Simulation summary

tetragonal VTi$_4$N$_4$ (001) in I4/m, No. 87, 6.3 Å film
functional: TM
DOS near E$_F$ (about ±0.2 eV): 0.472 states/eV per atom
near-E$_F$ spin polarization: 18.67 %
largest atomic spin magnetic moment: 1.224 μ_B

triclinic Mo$_6$Nb$_2$Ti in P$\bar{1}$, No. 2
functional: DFT-LDA
DOS near E$_F$ (about ±0.2 eV): 0.660 states/eV per atom